Calculated properties

half-Heusler NbCoSn was studied in HSE, where its calculated least direct gap equals 1.69 eV and its calculated band gap with spin-orbit coupling equals 1.42 eV.